reaction Al(N(CH3)2)3* → Al(N(CH3)2)2* + N(CH3)2* on Al-terminated RuAl(100) precovered with 1.9 dmbd per nm², 1.61 nm² cell, dmbd: 2,3-dimethylbutadiene
functional: rev-vdW-DF2
remark: the layer rearranges into a higher form than its reference, and a lower one may exist
Al–N distance in the transition state, breaking bond: 3.18 Å
imaginary frequency of the transition state (magnitude, rigid slab): 109 1/cm
net Bader charge on the adsorbate in the activated complex: -0.50 e
zero-point vibrational energy correction to the forward reaction barrier: 0.07 eV

transfer of a N(CH3)2 ligand from adsorbed Al(N(CH3)2)2(Cp) to the Al-terminated NiAl(100) surface, leaving Al(N(CH3)2)(Cp)*
functional: rev-vdW-DF2
Al–N distance in the transition state, breaking bond: 2.99 Å
imaginary frequency of the transition state (magnitude, rigid slab): 172 1/cm
net Bader charge on the adsorbate in the activated complex: -3.05 e
zero-point vibrational energy correction to the forward reaction barrier: -0.06 eV